DFT (r2SCAN) predicts that ZnTi4N2 in P63/mmc has a volume per atom of 13 Å³/atom.
DFT (r2SCAN) predicts that Bi3TlO4Br2 in Amm2 has a volume per atom of 21 Å³/atom.
DFT (r2SCAN) predicts that Nb2HfC3 in P-3m1 has a volume per atom of 12 Å³/atom.
hybrid DFT (HSE06) gives Zn2SnO4 (dizinc stannate) in Pnma a volume per atom of 15 Å³/atom.
DFT (r2SCAN) predicts that GdRb3Br6 in C2/c has a volume per atom of 38 Å³/atom.
r2SCAN+rVV10 predicts that CdHg4As2I4 in P21 has a volume per atom of 34 Å³/atom.
r2SCANh predicts that HgCuAgGeTe4 in I-4 has a volume per atom of 30 Å³/atom.
DFT (r2SCAN) gives PdMn5S8 in C2/m a volume per atom of 19 Å³/atom.